Computed values

cubic BAs in F-43m, Sc on B's site by DD-RSH-CAM (remark: less sure for a partly filled d or f shell) => (+/0) thermodynamic transition level above the valence band edge 0.25 eV, (+/0) thermodynamic transition level below the conduction band edge 1.55 eV
Si2N2O in Cmc21, P on Si's site, net spin 0 μB at charge -1 and 1 μB at charge -2 by DD-r2SCAN (remark: it has rearranged away from the named sites; one charge is never the lowest (negative U)) => (-/2-) thermodynamic transition level above the valence band edge 7.16 eV, (-/2-) thermodynamic transition level below the conduction band edge 0.89 eV
Al2SbAs in P-4m2, Sn on Al's site, an ordered alloy by r2SCAN+rVV10 with HSE06 band edges + a hydrogenic model with r2SCAN's band mass (remark: spin-orbit coupling matters here, and is left out; this method missed its lab check) => (+/0) thermodynamic transition level above the valence band edge 1.31 eV, (+/0) thermodynamic transition level below the conduction band edge 0.02 eV
beta-silicon nitride, Tc$_{\mathrm{Si}}$, net spin 1 μB at charge 0 and 0 μB at charge -1 by DD-r2SCAN => (0/-) thermodynamic transition level above the valence band edge 3.67 eV, (0/-) thermodynamic transition level below the conduction band edge 3.28 eV
beta-gallium oxide, (C$_{\mathrm{O}}$ + V$_{\mathrm{O}}$) complex, on the O site with 4 Ga neighbours at a mean 2.01 Å and the O site with 3 Ga neighbours at a mean 1.87 Å, net spin 1 μB at charge +3 and 0 μB at charge +2 by DD-r2SCAN (remark: one charge is never the lowest (negative U); the pair isn't bound at some charges) => (3+/2+) thermodynamic transition level above the valence band edge 1.93 eV, (3+/2+) thermodynamic transition level below the conduction band edge 3.61 eV
ordered AlSb$_{0.75}$As$_{0.25}$ in P$\bar{4}$3m, Ge$_{\mathrm{Sb}}$, an ordered alloy by DD-RSH-CAM (remark: spin-orbit coupling matters here, and is left out; may be too deep; this method missed its lab check) => (0/-) thermodynamic transition level above the valence band edge 0.29 eV, (0/-) thermodynamic transition level below the conduction band edge 1.18 eV
extra Fe atom in organosilicate glass (SiCOH), CH$_{2}$ bridge fraction 25%, mean over cells' lowest sites by PBEsol on r2SCAN geometries (remark: not checked against measurements; the glass is a bond-switching model) => (2+/+) thermodynamic transition level above the valence band edge 1.15 eV, (+/0) thermodynamic transition level above the valence band edge 2.40 eV, (0/-) thermodynamic transition level above the valence band edge 3.78 eV
wurtzite GaN in P63mc, Sn on Ga's site next to interstitial N, in its lowest form at each charge by HSE06 (remark: the pair may not be bound; not checked against measurements) => (2+/+) thermodynamic transition level above the valence band edge 1.31 eV, linear pressure coefficient of ε(+2/+1) − E$_{VBM}$ -9 meV/GPa, pressure dependence of the (+2/+1) level depth below E$_{C}$, d(E$_{C}$ − E$_{T}$)/dP 48 meV/GPa
alpha-quartz silica in P3$_{2}$21, (Zr$_{\mathrm{Si}}$ + H$_{\mathrm{i}}$) complex, net spin 1 μB at charge 0 and 0 μB at charge -1, in a metastable form at charge -1 by r²SCAN (remark: one charge is never the lowest (negative U); this method missed its lab check) => (0/-) thermodynamic transition level above the valence band edge 4.64 eV, (0/-) thermodynamic transition level below the conduction band edge 1.97 eV
zinc-blende gallium arsenide in F$\bar{4}$3m, (As$_{\mathrm{Ga}}$ + V$_{\mathrm{Ga}}$) complex, net spin 0 μB at charge -1 and 1 μB at charge -2 by HISS (remark: this method missed its lab check) => (-/2-) thermodynamic transition level above the valence band edge 1.46 eV, (-/2-) thermodynamic transition level below the conduction band edge 0.26 eV
α-alumina in R$\bar{3}$c, (C$_{\mathrm{O}}$ + N$_{\mathrm{O}}$) complex, in its lowest form at each charge by DD-r2SCAN (remark: not checked against measurements) => (0/-) thermodynamic transition level above the valence band edge 5.44 eV, linear pressure coefficient of ε(0/-1) − E$_{VBM}$ 6 meV/GPa, pressure dependence of the (0/-1) level depth below E$_{C}$, d(E$_{C}$ − E$_{T}$)/dP 44 meV/GPa
single Co interstitial in amorphous SiOₓ, x = 1.5, mean over cells' lowest sites by HSE06 on r2SCAN geometries (remark: not checked against measurements; the glass is a bond-switching model; this method may prefer other sites) => (2+/+) thermodynamic transition level above the valence band edge 0.09 eV, (+/0) thermodynamic transition level above the valence band edge 1.69 eV
zircon (ZrSiO$_{4}$), Cr$_{\mathrm{Si}}$ by r2SCAN with HSE06 band edges (remark: less sure for a partly filled d or f shell; the host's gap may be too narrow; this method missed its lab check) => (2+/+) thermodynamic transition level above the valence band edge 1.71 eV, (2+/+) thermodynamic transition level below the conduction band edge 4.74 eV, (+/0) thermodynamic transition level above the valence band edge 2.39 eV, (+/0) thermodynamic transition level below the conduction band edge 4.06 eV, (0/-) thermodynamic transition level above the valence band edge 4.21 eV, (0/-) thermodynamic transition level below the conduction band edge 2.24 eV
hafnium oxide in P4$_{2}$/nmc, In$_{\mathrm{Hf}}$ by HSE06 (remark: the host's gap may be too narrow; not checked against measurements) => (+/-) thermodynamic transition level above the valence band edge 1.53 eV, (+/-) thermodynamic transition level below the conduction band edge 4.81 eV
4H-SiC in P63mc, Al on Si's site next to interstitial H, on the quasi-cubic site of Si, net spin 1 μB at charge -1 and 0 μB at charge -2 by HISS (remark: one charge is never the lowest (negative U); the pair isn't bound at some charges; this method missed its lab check) => (-/2-) thermodynamic transition level above the valence band edge 1.91 eV, (-/2-) thermodynamic transition level below the conduction band edge 1.77 eV
rutile TiO2 in P42/mnm, interstitial As by r2SCAN with HSE06 band edges (remark: a lower state may be missing; a charge may not be stable; an unsure finite-size correction; the host's gap is unsure) => (5+/3+) thermodynamic transition level above the valence band edge 2.38 eV, (5+/3+) thermodynamic transition level below the conduction band edge 1.00 eV